We ran HSE06 ΔSCF on r²SCAN+rVV10 geometries on an O atom (in CH3O3S; bonded to S, and to Si of the surface) of reacted MeSO3H (split into CH3O3S (on Si) and H (on O)) on dried amorphous SiO2, with strained, exposed Si and 1.4 free OH per nm² (coverage 0.69 per nm²) (remark: its lab check passed, but had no case like this; one small patch, and a learned potential made the glass; the surface is metastable, as it has a lower form; other products may be lower) and found that its O 1s core ionization energy (relative to the vacuum level of the surface with no adsorbate, calibrated using one experimental peak) is 539.41 eV and its O 1s core-level shift with respect to the substrate line is 1.25 eV.
When an O atom (bonded to H and C; donating an H bond to F) of intact adsorbed acetylacetone (enol) on amorphous Al2O3 with 7.2 F per nm² (coverage 0.90 per nm²) is calculated with r²SCAN ΔSCF on r²SCAN+rVV10 geometries (remark: its lab check passed, but had no case like this; one small patch, and a learned potential made the glass; the surface is metastable, as it has a lower form), the O 1s core ionization energy (relative to the vacuum level of the surface with no adsorbate, calibrated using one experimental peak) is 539.82 eV, the O 1s core-level shift with respect to the substrate line is 2.10 eV, the O 1s XPS shift due to initial-state effects, measured from the substrate's own peak is 1.53 eV and the final-state contribution to the O 1s core-level shift relative to the substrate peak is 0.57 eV.